First-principles data

| crystal | symmetry | system | theory | result |
|---|---|---|---|---|
| ruthenium metal (Ru) | P63/mmc | substitutional Mn-Mn pair on Ru sites, AFM pair configuration, d = 2.67 Å vs 2.65 Å on the ideal lattice, 4 host neighbors in common, 96-site cell | r2SCAN | change in relaxation volume upon pair formation 0.1 Å³; largest displacement among the host lattice atoms 0.01 Å; partial charge on manganese from Bader analysis 0.66 e; nearest Mn–Ru separation 2.64 Å; displacement of Mn from the ideal lattice site 0.01 Å |
| molybdenum (Mo) | Im-3m | defect pair of titanium and off-center fluorine, each replacing one molybdenum atom,, 108-site supercell, pair separation 2.07 Å, lattice-site separation 2.73 Å, 1 common host neighbor, F coordinated by 3 Mo | r2SCAN | change in relaxation volume upon pair formation 0.3 Å³; largest displacement among the host lattice atoms 0.10 Å; partial charge on titanium from Bader analysis 1.26 e; nearest Ti–Mo separation 2.73 Å; displacement of Ti from the ideal lattice site 0.05 Å; partial charge on fluorine from Bader analysis -0.80 e |
| copper (Cu) | Fm-3m | substitutional Mn-Si pair (both on Cu sites), 108-site supercell, pair separation 3.59 Å, lattice-site separation 3.57 Å, 4 common host neighbors | r2SCAN | change in relaxation volume upon pair formation -0.2 Å³; largest displacement among the host lattice atoms 0.04 Å; partial charge on manganese from Bader analysis 0.72 e; nearest Mn–Cu separation 2.55 Å; displacement of Mn from the ideal lattice site 0.02 Å; partial charge on silicon from Bader analysis 0.11 e |
| Ir | Fm-3m | Si-O pair (Si on Ir's site and O off-centre on a vacant Ir site), 108-site supercell, 1.70 Å apart, on lattice sites 2.72 Å apart, sharing no host neighbours, O beside 2 Ir | r2SCAN | change in relaxation volume upon pair formation 0.5 Å³; largest displacement among the host lattice atoms 0.13 Å; partial charge on silicon from Bader analysis 1.62 e; nearest Si–Ir separation 2.51 Å; displacement of Si from the ideal lattice site 0.26 Å; partial charge on oxygen from Bader analysis -1.19 e |
| nickel monosilicide (NiSi) | Pnma | pair of off-center substitutional C atoms on Ni sites, MnP-type structure, 96-site supercell, pair separation 3.23 Å, lattice-site separation 3.34 Å, 1 common host neighbor, each C coordinated to 4 Si and 1 Ni | r2SCAN | change in relaxation volume upon pair formation 1.8 Å³; largest displacement among the host lattice atoms 0.62 Å; partial charge on carbon from Bader analysis -2.54 e; nearest C–Si separation 1.88 Å; displacement of C from the ideal lattice site 0.93 Å |